DFT results

Formula, Symmetry, Case, Method, Remark, Ionization potential (IP) [eV]
Ca2Ti3O8(1 1 0) surface, C2/m, 10.4 Å slab, HISS, -, 7.7
BaSbSe2F, P21/c, "sheet, 2 layers", rev-vdW-DF2, -, 5.6
CaGa2SiN4(1 0 0) surface, I-42m, 12.3 Å slab, DFT (r2SCAN), -, 5.5
ordered In0.6Al0.4As0.2Sb0.8(1 0 0) surface, C2, 9.9 Å slab, hybrid DFT (HSE06), -, 5.1
AlGeO3, P-31m, "(10-10) surface, 4.2 Å film", hybrid DFT (HSE06), -, 7.4
Rb2PdF3Br(1 1 0) surface, Amm2, 3.6 Å slab, hybrid DFT (HSE06), "doubtful: the cells may differ in a second way, such as a distortion that only some of them made, so their differences needn't come from the stated change", 6.3
ordered Cd0.2Hg0.4Zn0.4Se(1 0 0) surface, Imm2, 4.2 Å slab, r²SCAN+rVV10, -, 5.5
BaMgF4(0 1 0) surface, Cmc21, 14.6 Å slab, DFT (PBEsol), -, 8.0
In2SnTeO8(0 1 0) surface, Cmmm, 7.0 Å slab, DFT (r2SCAN), -, 7.9
CaSn2S5, P-1, "(010) surface, 12.8 Å film", hybrid DFT (HSE06), -, 6.7
Rb2CdO2(0 0 1) surface, Pbcn, 6.3 Å slab, SG4, -, 2.0
SrS2O6, -, "Cl on the S site in a sheet, x_Cl = 25%", HLE16, doubtful, 8.8